DFT results

formula, functional, result, lab value
P42/mnm TiO2(100) on P42/mnm MgTa2O6(100), r2SCAN+rVV10 with HSE06 band edges, VBO (film − the substrate) 0.283 eV; CBO (film − the substrate) -0.786 eV, -
Ta(110) coating on Ta2O5(111), r2SCAN+rVV10 with HSE06 band edges, n-type barrier height 0.485 eV, "Ta on Ta2O5: Schottky barrier for electrons = 1.5 eV (passive film grown on the metal, in electrolyte, internal photoemission)"
Fm-3m K2S(111) on a F-43m BeSe(110) substrate, r2SCAN+rVV10 with HSE06 band edges, VBO (film − the substrate) 2.10 eV; CBO (film − the substrate) 2.12 eV, -
TeO2/PtO2 heterobilayer, r2SCAN+rVV10, binding energy Eb 17.2 meV/Å^2; interface spacing 2.69 Å; interfacial dipole step ΔV -0.144 eV, -
Fm-3m SrF2(111) on P-3m1 Ge2Sb2Te5(0001), r2SCAN+rVV10 with HSE06 band edges, VBO (film − the substrate) -4.42 eV; CBO (film − the substrate) 4.32 eV, -
Pm-3m KMgF3(110) on F-43m SiGe(110), r2SCAN+rVV10, work of interfacial separation 0.925 J/m²; shortest interatomic distance across the interface 1.82 Å; interface dipole barrier -1.94 eV, -
Fm-3m CdF2(111) on a Pbam Ca2SnO4(010) substrate, r2SCAN+rVV10 with HSE06 band edges, VBO (film − the substrate) -1.99 eV; CBO (film − the substrate) -1.24 eV, -
Fm-3m NaF(100) on a Pnma GeSe(100) substrate, r2SCAN+rVV10 with HSE06 band edges, VBO (film − the substrate) -3.62 eV; CBO (film − the substrate) 3.88 eV, -